* HfZrTi$_{2}$N$_{4}$ (Pmmm, orthorhombic), neutral Zr vacancy defect, 32-atom cell: DFT-PBEsol mean density of states in a window of roughly ±0.4 eV centred on E$_{F}$ 0.366 states/eV per atom